Computed values

Hg3STe2 (space group Imm2) by LDA (remark: doubtful: it includes the strain energy of another functional's geometry) -> formation energy per atom -0.1 eV per atom
Au5Cu4 (space group I4/mmm) by SevenNet-0 (machine-learned potential) -> formation energy per atom 0.0 eV per atom
Ti2MoSb (space group P4/mmm) by optB88-vdW (remark: doubtful: it includes the strain energy of another functional's geometry) -> formation energy per atom -0.2 eV per atom
hafnium cobalt silicide (HfCoSi) (space group Pnma, orthorhombic) by PBEsol -> formation energy per atom -0.9 eV per atom